Ag₂Au (space group No. 70)
functional: TM
near-Fermi-level density of states (DOS, window half-width ≈ 0.4 eV): 0.291 states/eV per atom

tantalum diboride (110) (space group No. 141), 11.2 Å thick film
functional: N12
computed E_g: 0.0 eV
experiment: bulk TaB2 (P6/mmm): band gap = 0 eV (metallic, no gap)

AlP₃ (112̄0) (space group No. 166), 10.6 Å thick film
functional: HSE12
valence band maximum below the vacuum level: 5.6 eV

Ga₂In₂SeS₃ (space group No. 42)
functional: PBEsol
volume per atom: 23 Å³ per atom

Pb₁₁SnCu₂Ni₆ (space group No. 6)
functional: SevenNet-0 (machine-learned potential)
volume per atom: 22 Å³ per atom

Cd₄BeTe₅ (space group No. 8), sulfur dopant on a tellurium site (STe) (next to 1 Be), on 1 of 15 sublattice sites
functional: PBEsol
substitution energy E_sub: -0.6 eV

ZnCd₄S₅ (space group No. 82), nitrogen dopant on a sulfur site (NS) (next to 4 Cd), 6.67% N substitution
functional: BEEF-vdW
remark: doubtful: the moment doesn't fit the electron count, so bands are partly filled on this k-mesh
M_tot per cell: 0.777 μB
highest spin magnetic moment among all atomic sites: 0.208 μB

Ga₂In₃N₅ (space group No. 160)
functional: LDA
remark: doubtful: it includes the strain energy of another functional's geometry
formation energy: -0.4 eV/atom